First-principles data

When SrCa5P3At3 in Cm is calculated with hybrid DFT (HSE06) (remark: doubtful: it includes the strain energy of another functional's geometry), the energy of mixing from Sr2PAt and Ca2PAt in the R-3m structure is 3.516 meV/atom.